First-principles data

With HSE06 hybrid DFT, we obtain for Cs2KRbS6 (Cm) a ΔEf of -0.9 eV/atom.
With HSE06 hybrid DFT, we obtain for CdI3 (C2, #5) (+0.8% biaxial strain in the (100) plane) an E_onset (α = 10 μm⁻¹) of 3.113 eV, a 589 nm reflectivity of 15.60 %, a refractive index at 589 nm of 2.306, an absorption index k at 589 nm of 0.000, a refractive index at 193 nm of 1.898 and an absorption index k at 193 nm of 0.591.
Calculations on NiPt2Fe (I4/mmm, #139) with DFT (PBEsol) yield a net spin moment of 1.1 μ_B/atom.
With r2SCAN meta-GGA, we obtain for RuFe2Cr (P4mm, #99) (remark: not the ground state) a calculated band gap of 0.0 eV.
Calculations on TiSiC2 (P63mc, #186) with DFT (PBEsol) yield a single-crystal elastic constant C33 of 365.8 GPa, a single-crystal elastic constant C44 of 33.93 GPa, a polycrystalline Poisson's ratio ν (Hill average) of 0.331, a polycrystalline longitudinal sound velocity of 8.903 km/s, a shear sound speed (polycrystalline) of 4.476 km/s and a Debye temperature ΘD from the average sound velocity of 660.5 K.
With DFT (PBEsol), we obtain for Pt3Mo (R-3m, #166) a bulk elastic modulus of 285 GPa.
With MACE-MPA-0 (machine-learned potential), we obtain for BeCdHgS3 (P3m1) a bulk elastic modulus of 58 GPa.
With r2SCAN meta-GGA, we obtain for AgRbC2N2 (R-3m, #166) a harmonic mean of the directional hole effective masses of 3.424 m0 and a median photon energy hν for optical transitions of 9.157 eV.
Calculations on Al4Co3 (I4/mmm, #139) (+0.75% biaxial strain in the (001) plane) with HSE06 hybrid DFT yield a near-Fermi-level density of states (DOS, window half-width ≈ 0.2 eV) of 0.170 states/eV per atom, a near-EF spin polarization of 31.07 % and a maximum site-projected spin moment of 1.652 μB.
With WC, we obtain for rock-salt LaS (Fm-3m) a bulk elastic modulus of 91 GPa. In the lab, it shows a bulk modulus of 89 GPa.
Calculations on Sr2CaNBi (P4/mmm, #123) with HSEsol yield a calculated band gap of 0.6 eV.
With HSE06 hybrid DFT, we obtain for B20 CrGe (+0.75% uniaxial strain along [111]) a cell volume per atom of 16 A^3/atom.
With DFT (PBEsol), we obtain for CsReF6 (R-3) a net spin moment of 0.2 μ_B/atom.
With rev-vdW-DF2, we obtain for GaAs5Se6Te3 (P3m1) (+3% biaxial strain in the (0001) plane) (remark: doubtful: the gap is so narrow that the bands may be crossed or inverted) a calculated band gap of 0.1 eV.
Calculations on MoWCr10 (P-1) with HSE06 hybrid DFT yield a calculated band gap of 0.0 eV.
Calculations on Si2SbTe2Se (Pm, #6) with r²SCAN+rVV10 yield a mean first-shell distance at the Si site of 2.681 Å.
Calculations on CdHg2Zn2Te5 (R3m) with r2SCAN meta-GGA yield a Debye temperature ΘD from the average sound velocity of 167.3 K.
Calculations on SiO2 (P21/c, #14) (-3% biaxial strain in the (001) plane) with DFT (PBEsol) yield a maximum distance from Si to its first-shell neighbors of 1.627 Å and a (001) out-of-plane strain of 0.746 %.
With rev-vdW-DF2, we obtain for Pb2SbTaO6 (R-3, #148) (at 6 GPa) a cell volume per atom of 14 A^3/atom.
Calculations on Ir3Ba2O8 (C2/m, #12) (-1.2% biaxial strain in the (001) plane) with DFT (PBEsol) (remark: doubtful: the average over energy may be far from the value at the Fermi level itself, and can even change the other way) yield a near-Fermi-level density of states (DOS, window half-width ≈ 0.4 eV) of 0.472 states/eV per atom.
With HSE06 hybrid DFT, we obtain for TiHfGe2O8 (Imm2, #44) (+1.5% biaxial strain in the (001) plane, other dimensions held) a calculated minimum vertical band gap of 3.373 eV and a direction-averaged in-plane stress σip (positive for tension) of 6.721 GPa.
Calculations on CoNa2Se2 (Ibam, #72) (spins 120° spiral) with DFT (PBEsol) yield a net spin moment of 0.0 μ_B/atom.
Calculations on AlCo2Si2 (P-3m1, #164) (+1.12% shear strain between [1-100] and [11-20]) with DFT (PBEsol) yield a near-Fermi-level density of states (DOS, window half-width ≈ 0.2 eV) of 0.294 states/eV per atom, a strain energy of 0.548 meV/atom and a shear stress of 1.302 GPa.
Calculations on TaC2 (P6/mmm, #191) with DFT (PBEsol) yield a cell volume per atom of 9 A^3/atom.
With PBEsol+DMFT, we obtain for Co3Cr (P63/mmc, #194) a largest lasting magnetic moment of any d shell in the paramagnetic regime of 0.246 μB, a maximum instantaneous local moment of a d shell of 2.044 μB and a mass enhancement factor of 1.526.
Calculations on BiMnRbCl6 (P312, #149) with PET-OMat-S (machine-learned potential) yield a single-crystal elastic constant C44 of 5.45 GPa, a polycrystalline Poisson's ratio ν (Hill average) of 0.325, a polycrystalline longitudinal sound velocity of 2.598 km/s, a shear sound speed (polycrystalline) of 1.322 km/s and a Debye temperature ΘD from the average sound velocity of 136.6 K.
With PBEsol+DMFT, we obtain for layered perovskite MoSr2O4 (I4/mmm, #139) a largest lasting magnetic moment of any d shell in the paramagnetic regime of 0.862 μB, a maximum instantaneous local moment of a d shell of 1.851 μB and a mass enhancement factor of 2.026.
With PBEsol+DMFT, we obtain for W2TiSe4Te2 (P3m1) a largest lasting magnetic moment of any d shell in the paramagnetic regime of 0.221 μB, a maximum instantaneous local moment of a d shell of 1.633 μB and a mass enhancement factor of 1.128.
With SevenNet-0 (machine-learned potential), we obtain for Hg2Cd3S4Te (R3m) (+2.25% biaxial strain in the (10-10) plane) a cell volume per atom of 29 A^3/atom.
Calculations on GeSi4C2 (R3m, #160) (+0.5% biaxial strain in the (0001) plane) with rev-vdW-DF2 yield a near-Fermi-level density of states (DOS, window half-width ≈ 0.4 eV) of 0.165 states/eV per atom.
With vdW-DF-C09, we obtain for Sn2Hf3Se7Te3 (P3m1, #156) a near-Fermi-level density of states (DOS, window half-width ≈ 0.4 eV) of 0.195 states/eV per atom.
Calculations on PbInSb (P63mc, #186) with MACE-MPA-0 (machine-learned potential) (remark: without LO-TO splitting) yield an ω_max(Γ) of 106 1/cm.